First-principles data

formula	symmetry	system	method	electron affinity [eV]	measured
Sc2InN3	-	(001)-oriented slab, about 10 Å thick ({110} on the underlying cubic axes), with Al for the outermost Sc	revPBE	4.54	-
tetragonal KAlTe2	I4/mcm	(101) slab, 8.0 Å film	DFT-LDA	3.03	-
InScO3	P3m1	(11-20) surface, 8.4 Å film	GGA-PBEsol	3.79	-
zinc-blende GaP	F-43m	(110) surface, 3.8 Å film	PBE+D3	3.83	electron affinity = 3.45 eV (single crystal, (110) face, cleaved surface, approximate preliminary value, photoemission)